When a Sn-on-Ga substitution in In2GaF5 [C2/c] (at the defect's most favorable μ limit) is calculated with r²SCAN+rVV10 with HSE06 band edges, the energy of defect formation with the Fermi level at the gap centre is 0.91 eV.
When Ga migration by the vacancy mechanism in AlN (wurtzite, on Al's site, paired with a vacancy of Al, charge -3) is calculated with RPA+ on HSE06's orbitals (remark: this method missed its lab check), the diffusion barrier in the (0 0 1) plane is 2.17 eV.
We ran r2SCAN on a (310) slab of La2O2(SO4) [C2/c] (O termination above 4 O, from the bulk band edges) and found that its ionisation energy is 6.71 eV.
When a randomly substituted solid solution of Ca0.35Ba0.65WO4 [C2/c] is calculated with HSE06, the gap from the valence-band maximum to the conduction-band edge at zone-boundary k = (0, 0, 1) is 6.16 eV, the separation between the VBM and the conduction-band edge close to wave vector (0.4, 0.37, 1) is 6.23 eV and the separation between the VBM and the conduction-band edge close to wave vector (0.3, 0.06, 1) is 6.33 eV.
When Sb2TeS2 [R-3m] is calculated with HSE06, the computed Eg (monolayer) is 1.54 eV.
We ran r2SCAN on a randomly substituted solid solution of Cu3V0.5P1.5O8 [P-1] and found that its average volume per atom is 11.2 Å^3/atom.
When a F-on-Se substitution in ordered AgIn0.5Al0.5Se2 [I-4] (at the defect's most favorable μ limit) is calculated with r²SCAN+rVV10 with HSE06 band edges, the energy of defect formation with the Fermi level at the gap centre is 1.83 eV.
We ran HSE06 on a Gd-on-Sr substitution in Sr4As2O [I4/mmm] (on the 4c site with fractional coordinates (0, 0.5, 0)) (remark: 4f levels left out) and found that its transition level ε(0/+1) measured from the VBM is 1.83 eV and its transition level ε(0/+1) measured down from the CBM is 0.00 eV.
We ran r²SCAN with HSE06 band edges on Tb on Sr's site in SrZr4(PO4)6 [R-3] (remark: 4f levels left out) and found that its transition level ε(0/+1) measured from the VBM is 5.25 eV, its transition level ε(0/+1) measured down from the CBM is 1.16 eV, its transition level ε(−1/0) measured from the VBM is 5.91 eV and its transition level ε(−1/0) measured down from the CBM is 0.50 eV.
When a Ge-on-P substitution in LaSiP3 [P21/c] (4e site (0.16, 0.06, 0.46)) is calculated with r²SCAN with HSE06 band edges, the transition level ε(0/+1) measured from the VBM is 0.25 eV, the transition level ε(0/+1) measured down from the CBM is 1.02 eV, the transition level ε(−1/0) measured from the VBM is 0.45 eV and the transition level ε(−1/0) measured down from the CBM is 0.83 eV.
When a (001) slab of Sc6CN2 [C2/m] (Sc termination above N, Sc, Sc and C) is calculated with r2SCAN, the mean tensile surface stress (τ11 + τ22)/2 is -0.4 N/m.
We ran r2SCAN on a (101) slab of FeNi4 [I4/m] (a half-occupied layer of Fe termination above Ni) and found that its mean tensile surface stress (τ11 + τ22)/2 is 1.7 N/m.